Calculated properties

## AlMoC (P4/nmm, No. 129)
WC results
remark: doubtful: it includes the strain energy of another functional's geometry
heat of formation: 0.09 eV/atom

## elemental iodine (P2/c, No. 13), +2% biaxial strain in the (001) plane, other dimensions held
DD-r²SCANH results
calculated min. direct gap: 1.642 eV
measured: unstrained I (Cmce): band gap = 1.25 eV

## Al₂GaNiAu₂Ti₃ (Amm2, No. 38), on the lattice of Ti3Rh2NiGaAl2
DFT-PBEsol results
D(E) averaged from about 0.2 eV below to about 0.2 eV above EF: 0.738 states/eV per atom

## Pb₂Ba (P-3m1, No. 164)
DFT-HSE06 results
calculated E_gap: 0.00 eV

## MgHfPtZn (F-43m), -1.5% biaxial strain in the (001) plane
DFT-PBEsol results
D(E) averaged from about 0.2 eV below to about 0.2 eV above EF: 0.438 states/eV per atom
mean Fermi speed: 4.197 10⁵ m/s
strain energy: 2.124 meV/atom
direction-averaged in-plane stress σip (positive for tension): -1.457 GPa

## Li2SiSSe2 (Cmc21)
optB88-vdW results
heat of formation: -1.00 eV/atom

## Y₃MgO (Pm-3m, No. 221)
DFT-HSE06 results
heat of formation: -1.26 eV/atom

## Ag₂PdTi (Pmmn, No. 59)
DFT-r2SCAN results
V/N: 16.1 Å3/atom